DFT results

formula  symmetry  case  functional  shortest Rh-Cu distance [Å]  displacement of Rh off the lattice site [Å]
Cu  Fm-3m  In-Rh pair (In on Cu's site and Rh on Cu's site), 108-site supercell, 4.42 Å apart, on lattice sites 4.37 Å apart, sharing 2 host neighbours  r2SCAN  2.55  0.03